AuIn2Ga in R3m was studied in PBEsol, where its elastic stiffness constant C13 equals 48.05 GPa, its elastic stiffness constant C33 equals 73.76 GPa, its elastic stiffness constant C44 equals 8.72 GPa, its ħω_p (directional average) equals 7.380 eV, its free-carrier plasma energy in the ab plane equals 7.120 eV and its Drude ħω_p (c-axis component) equals 7.874 eV.
Within SevenNet-0 (machine-learned potential), NiPdIn4 in P4/mmm is found to have a softest optical mode frequency at q = 0 (negative if unstable) of 60.09 cm^-1.